Computed values

[vdW-DF2] Ge₃Bi₆SbAs₂ (space group No. 12), on the lattice of Sn3Bi6SbAs2: DOS within ~0.4 eV of E_F = 0.710 states/eV per atom
[DFT-LDA] Al₂CuNi₃Hf₂ (space group No. 156): theoretical band-gap energy = 0.00 eV